Computed values

## TiMoS4 in P-6m2, No. 187
GFN1-xTB (tight binding) results
remark: doubtful: it relaxed to a cell whose proportions differ from the given one's by over 8%
density of states N(E) averaged over approximately E_F ± 0.4 eV: 0.436 states/eV per atom

## WAl4 in P1, No. 1, neutral Al vacancy (site 1 of 7), 30-atom simulation cell
SCAN results
remark: doubtful
density of states N(E) averaged over approximately E_F ± 0.4 eV: 0.403 states/eV per atom

## Nb2MoN3 in P-6m2, No. 187, Nb-site Ta, 1-in-8 replacement
r2SCAN meta-GGA results
density of states N(E) averaged over approximately E_F ± 0.4 eV: 0.303 states/eV per atom

## SrIr2 in Fd-3m, No. 227
LAK results
remark: doubtful: the average over energy may be far from the value at the Fermi level itself, and can even change the other way
density of states N(E) averaged over approximately E_F ± 0.4 eV: 0.890 states/eV per atom

## TiMo3CN3 in P3m1, No. 156, N-site B (site 2 of 6), x_B = 16.7%
DFT (PBE) results
density of states N(E) averaged over approximately E_F ± 0.4 eV: 0.482 states/eV per atom

## MgCdCu2O4 in Pm
DFT (PBE) results
remark: doubtful: the run may have ended in a false, metastable or unconverged electronic or spin state
density of states N(E) averaged over approximately E_F ± 0.4 eV: 0.652 states/eV per atom
largest atomic spin magnetic moment: 0.000 Bohr magnetons

## ordered Sn0.2Ge0.8 in Cm, No. 8
DFT-LDA results
density of states N(E) averaged over approximately E_F ± 0.4 eV: 0.050 states/eV per atom

## TiSi in Cmmm, neutral Ti-on-Si antisite, 32-atom cell
DFT (PBEsol) results
density of states N(E) averaged over approximately E_F ± 0.4 eV: 0.661 states/eV per atom